First-principles data

| Compound | System | Method | Remark | Result |
|---|---|---|---|---|
| clean (001)-oriented C54 TiSi$_{2}$ surface | Ge atom (bonded to 2 Si of the surface) of reacted GeCl4 (split into Ge (on Si) and 4 × Cl (on Ti)), 0.64 nm⁻² coverage | r²SCAN ΔSCF on r²SCAN+rVV10 geometries | its lab check passed, but had no case like this; the thin slab distorts; the surface is metastable, as it has a lower form; a 3p hole stands in for the 3d one; other products may be lower | Ge 3d5/2 core-level binding energy (CLBE, Fermi-level reference, aligned to one measured peak) 28.98 eV |
| bare Ge(100) slab with p(2×2) dimer buckling | surface Ge atom (bonded to 3 Ge, and to O of the adsorbate; 0.7 Å below the adsorbate-free surface's top heavy atom) beside intact adsorbed EtCOOH, 0.78 nm⁻² coverage | HSE06 ΔSCF on r²SCAN+rVV10 geometries | a 3p hole stands in for the 3d one | binding energy E$_{b}$ of the germanium 3d5/2 level with respect to the vacuum level of the surface without adsorbates (calibrated to one measured line) 34.41 eV; Ge 3d5/2 binding energy shift relative to the substrate peak 0.59 eV |
| bare Si0.5Ge0.5(100), with buckled dimers (p(2×2)) | surface Ge atom (bonded to 3 Si, and to Si of the adsorbate; 0.4 Å below the adsorbate-free surface's top heavy atom) beside reacted SiH2Cl2 (split into ClH2Si (on Ge) and Cl (on Si)), coverage 0.82 per nm² | PBEsol ΔSCF on r²SCAN+rVV10 geometries | its lab check passed, but had no case like this; one random arrangement of the alloy; a 3p hole stands in for the 3d one; other products may be lower | binding energy E$_{b}$ of the germanium 3d5/2 level with respect to the vacuum level of the surface without adsorbates (calibrated to one measured line) 34.06 eV; Ge 3d5/2 binding energy shift relative to the substrate peak 0.13 eV |